LiMg₆CrO₈ [No. 225] | PBEsol+U | pressure dependence of the mean index of refraction d⟨n⟩/dP -1.32 10⁻³ per GPa | maximum stress-optic coefficient 3.10 per TPa | largest longitudinal-mode acousto-optic figure of merit 0.59 10⁻¹⁵ s³/kg | Brillouin figure (n⁷p²/ρv)_max 0.8 10⁻⁹ m² s/kg